Within r2SCAN, Ti6NbRu5 [Immm] is found to have a plasma frequency of 4.72 eV, a vF,rms of 4.38 ×10⁵ m/s, a ρ0 × λ of 10.4 ×10⁻¹⁶ Ω m², a minimum plasma energy ħω_p of 4.06 eV, a maximum plasma energy ħω_p of 5.19 eV and a ρλ product along the best axis of 9.10 ×10⁻¹⁶ Ω m².
Ca6Cr2N6H [R-3] was studied in r2SCAN, where its formation energy per atom equals -1.1 eV/atom.
Within r2SCAN, Rb2K(CO3)2 [C2/m] is found to have a formation energy per atom of -1.7 eV/atom.
Within r2SCAN, Mn2Rh5ZnB2 [P4/mbm] is found to have a C11 of 315 GPa, a C12 of 148 GPa, a C13 of 139 GPa, a C33 of 387 GPa, a C44 of 104 GPa and a C66 of 94.4 GPa.